{"formula": "WFeRhPt", "sg": "I-4m2, tetragonal", "xc": "r2SCAN", "bulk modulus K [GPa]": 272}
{"formula": "Sr4PbPt4O11", "sg": "P-1, triclinic", "xc": "r2SCAN", "bulk modulus K [GPa]": 96}
{"formula": "MnCo3N", "sg": "Pm-3m, cubic", "xc": "r2SCAN", "bulk modulus K [GPa]": 219}
{"formula": "TaRh6Pt2", "sg": "C2/m, monoclinic", "xc": "r2SCAN", "bulk modulus K [GPa]": 278}
{"formula": "Sr2ScF7", "sg": "P2_1/c, monoclinic", "xc": "r2SCAN", "bulk modulus K [GPa]": 77}
{"formula": "Ca2Pd5Ga5", "sg": "Pmmm, orthorhombic", "xc": "r2SCAN", "bulk modulus K [GPa]": 104}
{"formula": "Y2Cu3", "sg": "Cmcm, orthorhombic", "xc": "r2SCAN", "bulk modulus K [GPa]": 77}
{"formula": "apatite-type Sr5(AsO4)3F", "xc": "r2SCAN", "bulk modulus K [GPa]": 76}
{"formula": "antiperovskite Co3SnC", "xc": "r2SCAN", "bulk modulus K [GPa]": 222}
{"formula": "AgIn3Se5", "sg": "P1, triclinic", "xc": "r²SCAN+rVV10", "bulk modulus K [GPa]": 35}
{"formula": "K4AuBr3", "sg": "Cmmm, orthorhombic", "xc": "r²SCAN+rVV10", "bulk modulus K [GPa]": 17}
{"formula": "AgCu2TaS4", "sg": "P-42m, tetragonal", "xc": "r2SCAN", "bulk modulus K [GPa]": 35}
{"formula": "C8H18N2S", "sg": "P-1, triclinic", "xc": "r²SCAN+rVV10", "bulk modulus K [GPa]": 9}
{"formula": "C12H33F12N6NaO12Si2", "sg": "P-1, triclinic", "xc": "r²SCAN+rVV10", "bulk modulus K [GPa]": 30}
{"formula": "MgNi4O8", "sg": "R-3m", "xc": "r²SCAN+U", "bulk modulus K [GPa]": 127}
{"formula": "NiRu4Al5", "sg": "P4/mmm, tetragonal", "xc": "r2SCAN", "bulk modulus K [GPa]": 210}
{"formula": "NiCo(TeO3)2", "sg": "C2", "xc": "r²SCAN+U", "bulk modulus K [GPa]": 49}
{"formula": "LaAgSi2", "sg": "Cmcm", "xc": "r2SCAN", "bulk modulus K [GPa]": 93}
{"formula": "Sc4InN3", "sg": "P6_3/mmc, hexagonal", "xc": "r2SCAN", "bulk modulus K [GPa]": 143}
{"formula": "Ca3MgPd3", "sg": "Cmcm", "xc": "r2SCAN", "bulk modulus K [GPa]": 56}
{"formula": "Mg3TiPd12", "sg": "P4/mmm", "xc": "r2SCAN", "bulk modulus K [GPa]": 152}
{"formula": "Sr2PdPt3", "sg": "R-3m", "xc": "r2SCAN", "bulk modulus K [GPa]": 120}
{"formula": "Zn2In2Bi", "sg": "P4/mbm, tetragonal", "xc": "r2SCAN", "bulk modulus K [GPa]": 49}
{"formula": "SrCa3Si4", "sg": "Pmm2, orthorhombic", "xc": "r2SCAN", "bulk modulus K [GPa]": 53}
{"formula": "RbMnGaF6", "sg": "P312, trigonal", "xc": "r²SCAN+U", "bulk modulus K [GPa]": 36}
{"formula": "Zr6CO2N3", "sg": "C2/m, monoclinic", "xc": "r2SCAN", "bulk modulus K [GPa]": 230}
{"formula": "AgTi2S4", "sg": "Fd-3m, cubic", "xc": "r2SCAN", "bulk modulus K [GPa]": 87}
{"formula": "Mg2Ag4Sn", "sg": "Immm, orthorhombic", "xc": "r2SCAN", "bulk modulus K [GPa]": 68}
{"formula": "2H-LiNbS2", "xc": "r2SCAN", "bulk modulus K [GPa]": 86}
{"formula": "Lu2W3O12", "sg": "C2/c", "xc": "r2SCAN", "bulk modulus K [GPa]": 87}
{"formula": "calcium nitride fluoride (Ca2NF)", "sg": "Fd-3m, cubic", "xc": "r2SCAN", "bulk modulus K [GPa]": 76}
{"formula": "CaFe2Ni3", "sg": "P6/mmm, hexagonal", "xc": "r2SCAN", "bulk modulus K [GPa]": 129}